compound; case; functional; remark; result
reaction NiCl2* + Si* → NiCl* + SiCl* on Ni/Si-terminated NiSi(010) (axes b < a < c); -; rev-vdW-DF2; this method puts whole depositions too far uphill; ΔEr (each adsorbed species calculated separately) -0.54 eV
ferroelectric orthorhombic (Pca2_1) HfO2(111) sandwiched between short-circuited Au(111) electrodes; single-domain film of 6 cation layers, sharp interfaces, fcc Au electrodes strained to the film lattice, P relative to cubic fluorite; LDA on r²SCAN+rVV10 geometries; "the same calculation in HSE06 missed its lab check; the electrode is strained by up to 7.7%; an electrode reconstructed"; "Φn (P pointing away from the interface) 2.21 eV; electron barrier Φe at the interface with positive bound polarization charge 1.70 eV; φBp at the interface where P points from the electrode into the film 2.06 eV; p-type Schottky barrier with polarisation pointing towards the interface 2.57 eV"
Rh(EtCp)(chd) adsorbed on Rh(111) precovered with 7.6 CO per nm²; 1.57 nm² cell, chd: 1,3-cyclohexadiene; optB88-vdW//rev-vdW-DF2; the same calculation in rev-vdW-DF2 missed its lab check on clean surfaces; "adsorbate binding energy (negative = attractive) -2.21 eV; change in adsorption energy relative to the clean surface (positive = weaker binding) -0.70 eV"
amorphous In-Ga-Zn-O (In:Ga:Zn = 4:1:1); "In atom (bonded to 5 O; 3.03 Å from the defect) at interstitial H (charge +1; as a hydroxyl; nearest metals In at 2.6 Å, In at 2.7 Å, In at 2.7 Å, In at 3.0 Å and In at 3.1 Å)"; DFT-r2SCAN; "such values missed their lab check, which had only other elements; a learned potential made the glass"; "¹¹⁵In quadrupolar coupling constant C_Q 228 MHz; electric field gradient asymmetry parameter 0.18"
interface-adjacent H interstitial in the Al2O3/In0.5Ga0.5As(110) heterostructure; 0.2 Å into the amorphous Al2O3 from interface 2, the lower (110) face of In0.5Ga0.5As against Al2O3, bonded to 1 As at charge +1, bonded to 1 Al + 1 Ga at charge -1; DFT-r2SCAN; "one site in one model; includes a wider rearrangement of the stack; the H stays a proton, with its electrons on the stack's own atoms; the same calculation in HSE06 missed its lab check"; defect effective U parameter centered on charge state 0 -1.19 eV
β-Si3N4(10-10) surface with 4.5 NH2 and 4.5 NH groups per nm²; "surface N atom (bonded to 2 H and Si, and to Al of the adsorbate; donating 2 H bonds to N; 0.1 Å above the adsorbate-free surface's top heavy atom) beside intact adsorbed AlMe3, adsorbate coverage of 0.76 per nm²"; PBEsol ΔSCF on r²SCAN+rVV10 geometries; its lab check passed, but had no case like this; "N 1s core-level binding energy (CLBE, from the surface's pre-adsorption vacuum level, aligned to one measured peak) 402.77 eV; N 1s relative binding energy (substrate line set to zero) 1.30 eV"
the reactant complex of the gas-phase ligand exchange ZrH2Cl2 + AlH3 → ZrH3Cl + AlH2Cl; singlet; ωB97X-D3(BJ); -; "Zr-Cl bond length (bond that breaks during the reaction) 2.34 Å; Mayer bond order (MBO) of the Zr–Cl bond cleaved during the reaction 1.10; Al-H bond length (bond that breaks during the reaction) 1.70 Å; Mayer bond order (MBO) of the Al–H bond cleaved during the reaction 0.55; Zr-H bond distance (bond that forms during the reaction) 2.03 Å; Zr-H Mayer bond order (bond formed by the reaction) 0.41"
InP; Vac(P)-Se(P), charge +1, spin 1/2, about C1 symmetry, nucleus: In with 3 P at 2.55 to 2.60 Å and 1 In at 3.14 Å, with the most spin; r²SCAN on HSE06 geometries; this charge is never the stable one; site spin magnetisation (Voronoi-cell integration) 0.210 electrons
gaseous RuCl3; name: ruthenium trichloride; binary-encounter-Bethe (BEB) theory on G0W0 levels//ωB97X-D3(BJ); not checked against measurements; "total electron-impact ionization cross section Q_ion(10 eV) 0.00698 Å²; total electron-impact ionization cross section Q_ion(12 eV) 0.341 Å²; total electron-impact ionization cross section Q_ion(15 eV) 2.33 Å²; total electron-impact ionization cross section Q_ion(20 eV) 6.15 Å²; total electron-impact ionization cross section Q_ion(30 eV) 11.0 Å²; total electron-impact ionization cross section Q_ion(50 eV) 14.7 Å²"
added Mo atom in a-TeO2; net charge +2, Fermi energy at midgap, cell average over ground-state sites; PBEsol on r²SCAN geometries; "not checked against measurements; a learned potential made the glass"; "incorporation energy with respect to bulk Mo -1.48 eV; formation energy with μ_Mo set to the energy of an isolated Mo atom -8.60 eV"
the reaction CCHCHCHC* → CCHCHCC* + H* on Al/Ir-terminated IrAl(110) precovered with 15.6 Al per nm²; 1.02 nm² cell; optB88-vdW//rev-vdW-DF2; "the same calculation in rev-vdW-DF2 missed its lab check on clean surfaces' barriers; the surface itself rearranges"; "energy barrier for the surface reaction from the adsorbed initial state 1.95 eV; activation barrier for the back reaction starting from separately adsorbed products 1.24 eV; ΔΔE_TS (covered − clean, each vs. gas phase) -0.09 eV"
bond scission of adsorbed CH3CH(C)NCHCNC(CH2)CH2 that gives CH3CH(C)NCHCNC(CH)CH2* and H* on nickel (111); -; r²SCAN+rVV10//rev-vdW-DF2; not checked against measurements; ΔEr (each adsorbed species calculated separately) 0.51 eV
an α-In2Se3-type monolayer of Al2Se3; uniform polarization reversal at fixed lattice, starting with the fourfold metal below and sixfold above, s is the path length over all atoms; r²SCAN+rVV10; not checked against measurements; "vacuum-to-vacuum electrostatic potential step (top minus bottom, s = 0.28 Å) -1.94 V; vacuum-to-vacuum electrostatic potential step (top minus bottom, s = 0.57 Å) -1.86 V; vacuum-to-vacuum electrostatic potential step (top minus bottom, s = 0.87 Å) -1.72 V; vacuum-to-vacuum electrostatic potential step (top minus bottom, s = 1.18 Å) -1.48 V; vacuum-to-vacuum electrostatic potential step (top minus bottom, s = 1.49 Å) -1.22 V; vacuum-to-vacuum electrostatic potential step (top minus bottom, s = 1.82 Å) -0.88 V"
hydroxylated monoclinic HfO2 (001) facet with 7.6 μ-OH groups per nm²; "C atom (in C8H26N4Zr; bonded to 3 H and N; one of 8 alike) of reacted Zr(NMe2)4 (turned into C8H26N4Zr (with H2 from the slab, on O)), adsorbate coverage of 0.95 per nm²"; r²SCAN ΔSCF on r²SCAN+rVV10 geometries; "not checked against measurements; other products may be lower"; "C 1s CLS relative to gas-phase Zr(NMe2)4 reference (C bonded to 3 H and N, mean over 8 atoms) 0.39 eV; initial-state part of the C 1s shift (relative to C bonded to 3 H and N in gaseous Zr(NMe2)4, a mean over 8 such atoms) 1.18 eV; core-hole screening (final-state) term of the C 1s binding energy shift w.r.t. C with 3 H and one N neighbors in gas-phase TDMAZ, a mean over 8 such atoms -0.79 eV"
the reaction Cu(hfac)2* → Cu(CF3C(O)CC(CF3)O)(hfac)* + H* on Al-terminated θ-CuAl2(001) precovered with 10.9 H per nm²; 1.83 nm² cell, hfac: hexafluoroacetylacetonate; harmonic transition-state theory on optB88-vdW//rev-vdW-DF2; "the same calculation in rev-vdW-DF2 missed its lab check on clean surfaces' barriers; the surface itself rearranges; the layer rearranges into a higher form than its reference, and a lower one may exist; it may split as it lands; the barrier may be too high, as the path starts above the reactants' lowest state; a lower path, on which other bonds change too, may exist; may be too fast, as any rise to the separated fragments isn't counted; further bonds break past the saddle"; "log10 k_fwd (s⁻¹) at 200 °C -22.7; log10 k_fwd (s⁻¹) at 300 °C -16.2; log10 k_fwd (s⁻¹) at 400 °C -11.7"
amorphous InGaO_x (In/Ga = 1/5); "O atom (bonded to 3 Ga; to 4 Ga without the defect; 3.03 Å from the defect) at an O vacancy (charge +2; the missing O was bonded to 3 Ga; nearest metals Ga at 2.1 Å, Ga at 2.5 Å, Ga at 2.8 Å, Ga at 3.1 Å and Ga at 3.2 Å)"; LAK on r²SCAN geometries; "such values missed their lab check; a learned potential made the glass"; ¹⁷O quadrupole coupling C_Q (eQV_zz/h) 3.69 MHz